1. MnPd5 (Cmmm): r²SCAN electronic density of states near the Fermi level (within about 0.2 eV) 0.791 states/eV per atom, spin polarisation of the electronic states near the Fermi level -15.17 %, largest local spin magnetic moment μ_spin 4.020 μ_B